formula; space group; system; theory; remark; surface energy [J/m²]
Li2Sn5; P4/mbm; (100) surface, 10.2 Å film; RPBE+D3; doubtful: it includes the strain energy of another functional's geometry; 0.6
B1 KF (110); -; 5.6 Å thick layer; PET-MAD-S 1.6+D3(BJ) (machine-learned potential); -; 0.6
TiNb4AlC2 (11-20); P-6m2, No. 187; 7.7 Å thick layer; PET-OMAD-S (machine-learned potential); -; 2.6
AuInSeTe; R3m; (11-20) surface, 4.5 Å film; rev-vdW-DF2; doubtful: it includes the strain energy of another functional's geometry; 0.2
InGaAlAs3; Cm; (010) surface, 6.2 Å film; revPBE; doubtful: it includes the strain energy of another functional's geometry; 0.5
In2CO (11-20); P-6m2, No. 187; 3.9 Å thick layer; LDA; doubtful: it includes the strain energy of another functional's geometry; 0.9
Ni2AsBi (11-20); P-6m2, No. 187; 7.6 Å thick layer; PBE; doubtful: it includes the strain energy of another functional's geometry; 0.7
permingeatite (Cu3SbSe4); -; (100) surface plane, 14.3 Å thick layer; r2SCAN; doubtful: it includes the strain energy of another functional's geometry; 0.6